{"compound": "a regular Si-Si bond with added H near the interface of SiO2 on Si0.75Ge0.25(001) strained to Si", "system": "1.5 Å into the Si0.75Ge0.25 from interface 1", "method": "HISS", "remark": "one site in one model; shallow levels aren't counted; the passivant doesn't stay bonded at the defect; the defect moves or rebonds away from this site", "stable charge state at the VBM of Si0.75Ge0.25 [e]": 1, "stable charge state at the CBM of Si0.75Ge0.25 [e]": -1}